Computed values

r2SCAN predicts that Ar at the symmetric Σ17 [001] tilt grain boundary with (530) boundary plane in bcc Mo (solute at the Mo site with the most free volume, 1 atom per 0.87 nm²) (remark: this method missed its lab check) has a segregation energy from a substitutional site in bulk Mo (negative if bound) of -2.09 eV. r2SCAN gives Al at the Mo/TaN coincidence phase boundary, (110) plane of Mo against the N-terminated (0001) plane of WC-type TaN (1 solute per 1.05 nm², 15:14 surface unit cell match, twist angle 0.4°, TaN strain 1.4% and -0.7%) (remark: not checked against measurements; an idealized interface, with no sites tried inside the TaN) a segregation energy from a substitutional site in bulk Mo (negative if bound) (most stable site) of -0.12 eV. r2SCAN predicts that Sn at the coincidence interface of Mo(110) with Si-terminated 3C-SiC(111) (substituting on the most compressed Mo site, one solute atom per 0.84 nm², matched at 6:5 surface cells, rotated by 19.5°, SiC strained by 2.3% and 0.2%) (remark: not checked against measurements; an idealized interface, with no sites tried inside the SiC) has a segregation energy from a substitutional site in bulk Mo (negative if bound) of -0.06 eV. RPBE gives La at the Mo(001)/TiN(001) coincidence interface (1 solute per 0.79 nm², 8:9 surface unit cell match, twist angle 45°, TiN strain -0.7% and -0.7%) (remark: not checked against measurements; an idealized interface, with no sites tried inside the TiN) a segregation energy from a substitutional site in bulk Mo (negative if bound) (most stable site) of -3.01 eV.